Calculated properties

Within r²SCAN with HSE06 band edges, Vac_F in CuFSrTe in P4/nmm is found to have a ZPL (e⁻ capture at q = +1) of 1.37 eV, a structural relaxation energy after a defect of charge +1 captures an electron of 0.52 eV, a mean phonon energy of the q → q − 1 electron-capture transition with q = +1 of 20 meV, a lower bound to the Huang-Rhys S factor for electron capture at a centre in charge state +1 of 26.3, a classical electron capture barrier ΔE_b (initial charge +1) of 0.35 eV and a PL band maximum ħω_max for radiative capture of a CBM electron in charge state +1 of 0.85 eV.
The (100) surface of Y2Ir2O7 in Fd-3m (ending in half a plane of Y2Ir2 over O) was studied in r2SCAN, where its work function Φ equals 3.41 eV.